HSE gives Li2O [P-3] a computed minimum direct energy gap of 6.70 eV.
r²SCAN gives Sr2Y2Se5 [P4/mmm, no. 123] a crystal density of 4.64 g cm⁻³, a signed distance to the hull of all other phases (positive above) of 293 meV per atom, a cohesive energy of the solid of 4.72 eV atom⁻¹ and a D(E_F) of 0.09 per eV per atom.
r²SCAN predicts that the VCrAl(11-20) surface [P3m1, no. 156] has a surface energy σ of 1.99 J m-2.
r²SCAN+rVV10 gives ZrRuP2 [P63/mmc, no. 194] a crystal density of 6.57 g cm⁻³, a signed distance to the hull of all other phases (positive above) of 263 meV per atom, a cohesive energy of the solid of 5.80 eV atom⁻¹ and a D(E_F) of 0.66 per eV per atom.
r²SCAN predicts that CaYMgNbO6 [P21] has a bulk elastic modulus of 159 GPa.
r²SCAN gives Pd3InSi4 [P-1, no. 2] a crystal density of 6.61 g cm⁻³, a signed distance to the hull of all other phases (positive above) of 71 meV per atom, a cohesive energy of the solid of 4.52 eV atom⁻¹ and a D(E_F) of 0.23 per eV per atom.
r²SCAN gives rock-salt yttrium arsenide a crystal density of 5.51 g cm⁻³, a cohesive energy of the solid of 5.31 eV atom⁻¹ and a D(E_F) of 0.076 per eV per atom. In the lab, it shows a density of 5.59 g/cm³ (cubic) and a cohesive energy of 1043 kJ/mol, or 5.405 eV per atom (heats of formation).
r²SCAN gives triphosphorus pentanitride [P21/c, no. 14] a heat of formation of -0.37 eV atom⁻¹. Measurements on P3N5 (phase not stated) find a formation enthalpy of -71.4 kcal/mol (relative to white phosphorus).